| crystal | case | method | remark | result |
|---|---|---|---|---|
| clean Cu(111) | ordered monolayer of the thiol C18H38S (R-SH → RS* + ½ H2, R = octadecyl) | r²SCAN+rVV10 on rev-vdW-DF2 geometries | not checked against measurements; without the metal adatoms that real thiolates bind; a small difference, which magnifies errors | reaction energy per additional molecule as coverage goes from 3.64 to 4.55 nm⁻² (negative if favourable) -2.4 eV; reaction energy per additional molecule as coverage goes from 4.55 to 5.21 nm⁻² (negative if favourable) -3.3 eV |
| clean Mo(110) | inhibitor layer of benzotriazole (bound by benzotriazole → C6H5N3*), 1.54 nm² cell | optB88-vdW//r²SCAN+rVV10 | r2SCAN+rVV10 missed its lab check on layers' densities and losses; sensitive to the site | reaction energy per additional molecule on increasing the coverage from 0 to 0.7 nm⁻² -5.56 eV; reaction energy per additional molecule on increasing the coverage from 0.7 to 1.3 nm⁻² -5.36 eV; reaction energy per additional molecule on increasing the coverage from 1.3 to 2 nm⁻² -5.20 eV; reaction energy per additional molecule on increasing the coverage from 2 to 2.6 nm⁻² -2.45 eV |
| (-111) face of bare monoclinic HfO<sub>2</sub> | ordered monolayer of the thiol C18H38S (R-SH → RS* + H*, R = octadecyl, H* on a surface anion) | rev-vdW-DF2 | not checked against measurements; a small difference, which magnifies errors; at one density or more, protons moved, so the layer isn't quite the equation's product | reaction energy per additional molecule as coverage goes from 2.29 to 4.58 nm⁻² (negative if favourable) -2.2 eV |
| (0001)-oriented α-Al<sub>2</sub>O<sub>3</sub> with a hydroxylated surface (15.3 bridging OH sites/nm²) | ordered monolayer of the silanetriol C11H26O4Si (O-H* + R-Si(OH)3 → O-Si(OH)2R* + H2O, R = 11-hydroxyundecyl) | r²SCAN+rVV10 on rev-vdW-DF2 geometries | not checked against measurements; the silanes aren't cross-linked; a small difference, which magnifies errors | reaction energy per additional molecule as coverage goes from 3.41 to 5.11 nm⁻² (negative if favourable) -0.1 eV |
| clean W(110) | inhibitor layer of ethanethiol (bound by EtSH → C2H5S* + ½ H2), 1.48 nm² cell | optB88-vdW//r²SCAN+rVV10 | r2SCAN+rVV10 missed its lab check on layers' densities and losses | reaction energy per additional molecule on increasing the coverage from 4.7 to 5.4 nm⁻² -1.84 eV |
| SiOCH model surface of methylated a-SiO<sub>2</sub> (2.8 Si-CH<sub>3</sub>/nm², 1.4 OH/nm²) | inhibitor layer of butyl(dimethylamino)dimethylsilane (bound by SiMe2(nBu)(NMe2) + H* → SiC6H15* + C2H7N), 1.45 nm² cell | HSE06-D3(BJ)//r²SCAN+rVV10 | r2SCAN+rVV10 missed its lab check on layers' densities and losses; another form might fill its gaps; one patch of a glass that a learned potential made; the slab may have a lower form | reaction energy per additional molecule on increasing the coverage from 0 to 0.7 nm⁻² -1.42 eV; reaction energy per additional molecule on increasing the coverage from 0.7 to 1.4 nm⁻² 0.12 eV |
| clean Ru(0001) | inhibitor layer of (diethylamino)trimethylsilane (bound by SiMe3(NEt2) → SiC7H18N* + ½ H2), 1.57 nm² cell | RPBE//r²SCAN+rVV10 | r2SCAN+rVV10 missed its lab check on layers' densities and losses; a molecule has in effect broken | reaction energy per additional molecule on increasing the coverage from 0 to 0.6 nm⁻² 1.09 eV; reaction energy per additional molecule on increasing the coverage from 0.6 to 1.3 nm⁻² 1.57 eV |
| bare TiN(100) | inhibitor layer of 1-octanethiol (bound by OctSH → C8H17S* + ½ H2), 1.78 nm² cell | rev-vdW-DF2//r²SCAN+rVV10 | r2SCAN+rVV10 missed its lab check on layers' densities and losses; the layer may not be full | reaction energy per additional molecule on increasing the coverage from 5 to 5.6 nm⁻² -1.47 eV |
| Si(111), with one H on each top Si atom | ordered monolayer of the alkyne C10H18 (Si-H* + R-C≡CH → Si-CH=CHR*, R = octyl) | rev-vdW-DF2 | not checked against measurements; a small difference, which magnifies errors | reaction energy per additional molecule as coverage goes from 3.13 to 3.91 nm⁻² (negative if favourable) -3.1 eV; reaction energy per additional molecule as coverage goes from 3.91 to 5.21 nm⁻² (negative if favourable) -1.1 eV |
| clean Pt(111) | inhibitor layer of ethanol (bound by EtOH → C2H5O* + ½ H2), 1.67 nm² cell | r²SCAN+rVV10 | this method missed its lab check on layers' densities and losses | reaction energy per additional molecule on increasing the coverage from 3.6 to 4.2 nm⁻² -0.26 eV; reaction energy per additional molecule on increasing the coverage from 4.2 to 4.8 nm⁻² -0.07 eV |